Calculated properties

crystal & symmetry & case & method & result & measured \\
\hline
LaBi$_{2}$ & Cmce, orthorhombic & - & LAK & mean density of states in a window of roughly ±0.4 eV centred on E$_{F}$ 0.364 states/eV per atom & - \\
VMoC & P3m1, trigonal & (11-20) biaxial strain, ε = +0.5% & SevenNet-l3i5 (machine-learned potential) & strain energy 0.614 meV atom⁻¹; mean biaxial stress (tension positive) 1.613 GPa & - \\
InPO$_{4}$ (indium phosphate) & P3$_{1}$21, trigonal & - & MACE-MPA-0 (machine-learned potential) & Hill shear modulus 14.48 GPa; VRH-averaged elastic modulus E 35.96 GPa; elastic tensor component C$_{11}$ 34.71 GPa; elastic tensor component C$_{12}$ 13.18 GPa; elastic tensor component C$_{13}$ 13.69 GPa; elastic tensor component C$_{33}$ 67.21 GPa & - \\
NiSi2 & Fm-3m & - & GGA-PBE & enthalpy of formation -0.35 eV/atom & formation enthalpy = -92.9 kJ/mol (298 K) \\
Ag$_{2}$Se (silver selenide) & I4/mmm, tetragonal & (001) biaxial strain, ε = -1% & PET-OMat-S (machine-learned potential) & lowest q = 0 optical phonon frequency ν$_{opt}$ (minus sign if imaginary) 48.66 cm^-1 & - \\
AgAlCl$_{4}$ (silver tetrachloroaluminate) & P-42c, tetragonal & - & GGA-PBE & Debye temperature (elastic) 94.44 K & - \\
ordered Sn$_{0.75}$Ge$_{0.25}$O$_{2}$ & Immm, orthorhombic & (100) biaxial strain, ε = +1% & vdW-DF-C09 & orientationally averaged effective hole mass (harmonic average) 1.418 m₀ & - \\
LaYAl$_{2}$O$_{6}$ & R32, rhombohedral & P = 8 GPa & HSE06@PBE & calculated direct band gap 6.661 eV & - \\
Nb3WO8 & P2/m & - & GGA-PBE & mean density of states in a window of roughly ±0.4 eV centred on E$_{F}$ 0.454 states/eV per atom & - \\
V$_{2}$H (divanadium hydride) & C222, orthorhombic & (100) biaxial strain, ε = -1.6% & r²SCAN & volume per atom 9.6 A^3/atom & - \\
Sr$_{2}$TiRuO$_{6}$ & I4/m, tetragonal & (100) biaxial strain, ε = -1.2% & GGA-PBE & spin polarization ratio near the Fermi energy -74.74 %; maximum site-projected spin moment 1.365 Bohr magnetons; strain energy 3.813 meV atom⁻¹; mean biaxial stress (tension positive) -3.982 GPa & - \\
chalcopyrite CuTlSe$_{2}$ & - & (001) plane strained biaxially by +1.5%, remaining dimensions unchanged & PBE+D3(BJ) & strain energy 3.997 meV atom⁻¹; mean biaxial stress (tension positive) 1.529 GPa & - \\